DFT results

We ran r2SCAN+rVV10 on NaCN4H3O (space group Pmma) and found that its calculated widest gap near the Fermi level is 5.209 eV and its calculated gap between filled and empty levels is 5.209 eV.